First-principles data

Formula & System & Theory & Remark & Result \\
\hline
non-crystalline In–Ga–Zn oxide with [In]:[Ga]:[Zn] = 2:1:1 & Zn atom (bonded to 4 O; 3.92 Å from the defect) at an O vacancy holding one H (charge -1; as H on metal; the missing O was bonded to 3 In and 1 Zn; nearest metals Zn at 1.8 Å, In at 2.2 Å, In at 2.7 Å, In at 2.8 Å and In at 3.4 Å) & LAK on r²SCAN geometries & such values missed their lab check; a learned potential made the glass; it may ionize in a larger cell; metals trap two of the electrons, and in HSE06 such forms are almost never as stable as charge +1 & ⁶⁷Zn NQCC (C_Q) 13.6 MHz \\
CH2C(O)CHC(CH2)O(ads) → CH2C(O)CHC(CH)O(ads) + H(ads) on the Mo(111) surface & - & RPBE//rev-vdW-DF2 & not checked against measurements & Δ_rE for separately adsorbed species 0.04 eV \\
β-trisilicon tetranitride & substitutional Cr on the Si site, charge -1, spin 3/2, about Cs symmetry, nucleus: Si with 4 N at 1.66 to 1.74 Å, 2.97 Å from the atom with the most spin, mean of 2 alike & r²SCAN on HSE06 geometries & - & ∫(ρ↑ − ρ↓) dV over the atom's Voronoi cell 0.023 electrons \\
gaseous ZnMeI & name: iodo(methyl)zinc & r²SCAN-D4//ωB97X-D3(BJ) & not checked against measurements; probably a little low, as the bonds to iodine come out too short & anion VDE 1.49 eV \\